## tetragonal W2Ni in #140
DFT-PBEsol results
enthalpy of formation: 0.07 eV per atom

## rhombohedral GdInS2 in #166
MS-B86bl results
enthalpy of formation: -1.34 eV per atom

## tetragonal Fe2TeS6 in #136
DFT (r2SCAN) results
enthalpy of formation: -0.06 eV per atom

## tetragonal Fe2Ni9Si in #123
BEEF-vdW results
enthalpy of formation: -0.19 eV per atom

## cubic KYHfTiO6 in #216
vdW-DF results
electron effective mass: 0.52 mₑ

## trigonal Li2MgNi3H9 in #164, (0001) biaxial strain, ε = -1.5%
DFT (r2SCAN) results
strain along the (0001) plane normal: 1.343 %

## monoclinic C8H4Cl2N2 in #15
r2SCAN+D3(BJ)-ATM results
remark: doubtful
hole effective mass (harmonic mean over directions): 1.970 mₑ

## CsOsF6 in R-3m
AM05 results
computed electronic band gap: 1.13 eV

## cubic Nb6MnIn in #200
LAK results
DOS near EF (about ±0.2 eV): 0.595 states/eV per atom

## Co4InSn2Sb in I4/mmm, on the lattice of Ag4InSn2Sb
GAM results
DOS near EF (about ±0.2 eV): 2.504 states/eV per atom
spin polarization ratio near the Fermi energy: -77.53 %
largest single-site spin moment (m_max): 1.900 μB

## Ta2In2C in R-3m
DFT-PBEsol results
V/N: 17.2 Å³/atom

## rock-salt CoO in Fm-3m, +1.6% biaxial strain in the (110) plane
LAK results
remark: not the ground state
total magnetic moment per atom: 1.50 μ_B/atom

## cubic KTaN2 in #227
HSE06+BSE results
median photon energy hν for optical transitions: 3.981 eV

## monoclinic ordered Mg0.5Zn0.5S in #6
hybrid DFT (HSE06) results
V/N: 21.3 Å³/atom

## trigonal BaSnV2O8 in #164
DFT (r2SCAN) results
enthalpy of formation: -2.62 eV per atom

## cubic Sc6In2N in #225
DFT (LDA) results
computed electronic band gap: 0.00 eV

## rhombohedral B13C2 in #166
LAK results
enthalpy of formation: -0.11 eV per atom

## tetragonal FeAgO4 in #82
r2SCAN+rVV10 results
DOS near EF (about ±0.2 eV): 0.351 states/eV per atom
spin polarization ratio near the Fermi energy: 62.20 %
largest single-site spin moment (m_max): 1.099 μB

## C9H5N in P-1, +0.75% biaxial strain in the (001) plane
r2SCAN+D3(BJ) results
strain energy: 0.075 meV atom⁻¹
direction-averaged in-plane stress σip (positive for tension): 0.140 GPa

## Sr3MgO4 in Pm-3m
r2SCAN+SOC results
computed minimum vertical band gap: 2.690 eV

## monoclinic Ga5N3As2 in #5
GLLB-SC results
computed electronic band gap: 1.13 eV

## ZrCo2Ge3 in I4/mmm
vdW-DF-cx results
DOS near EF (about ±0.4 eV): 0.641 states/eV per atom

## 1T-Nb2CS2, applied [1-100]–[0001] shear of +1.5%
rev-vdW-DF2 results
DOS near EF (about ±0.2 eV): 0.288 states/eV per atom
strain energy: 0.235 meV atom⁻¹
σ_shear: 0.314 GPa

## GaNbF8 in Amm2, on the lattice of InNbF8
GW (G₀W₀@PBEsol) results
computed electronic band gap: 7.42 eV

## tetragonal SnGeSe in #129
MGGAC results
DOS near EF (about ±0.2 eV): 0.279 states/eV per atom

## tetragonal Hf2ZrMoO8 in #111
LAK results
largest single-site spin moment (m_max): 1.698 μB

## rhombohedral Ca2AgPt3 in #166
MACE-MPA-0 (machine-learned potential) results
polycrystalline shear modulus in the Voigt-Reuss-Hill approximation: 42.96 GPa
aggregate Young's modulus Y (VRH): 112.5 GPa
C11: 174.6 GPa
C12: 71.51 GPa
C13: 61.16 GPa
C33: 154.5 GPa

## tetragonal Cs4RbAuO2Se in #123
SevenNet-0 (machine-learned potential) results
polycrystalline shear modulus in the Voigt-Reuss-Hill approximation: 7.78 GPa
aggregate Young's modulus Y (VRH): 20.28 GPa
C11: 31.47 GPa
C12: 7.18 GPa
C13: 9.23 GPa
C33: 42.32 GPa

## tetragonal Mn2FeGaN in #123
DFT (LDA) results
DOS near EF (about ±0.2 eV): 1.056 states/eV per atom
spin polarization ratio near the Fermi energy: -10.58 %
largest single-site spin moment (m_max): 2.177 μB

## rhombohedral SnSi6C2Ge5 in #160, P = 6 GPa
DFT (r2SCAN) results
unit-cell parameter a: 3.688 Å
lattice parameter c: 63.72 Å
density: 4.476 g/cm^3
average nearest-neighbor distance ⟨dNN⟩: 2.166 Å
shortest bond length from Si to its first coordination sphere: 1.866 Å
distance from Si to its farthest first-shell neighbor: 2.341 Å

## monoclinic Ti3ZrS3Se5 in #8, P = 4 GPa
r2SCAN+D3(BJ) results
unit-cell parameter a: 23.40 Å
unit-cell parameter b: 3.496 Å
lattice parameter c: 6.050 Å
density: 5.040 g/cm^3
average nearest-neighbor distance ⟨dNN⟩: 2.469 Å
shortest bond length from S to its first coordination sphere: 2.402 Å

## TiAu2Al in P4/mmm
hybrid DFT (HSE06) results
total magnetic moment per atom: 0.28 μ_B/atom